Simulation summary

Formula, Space group, Functional, C46 [GPa]
Co1 Cu1 Zn1 Zr2, "P2₁/m, no. 11", DFT (r2SCAN), 7.8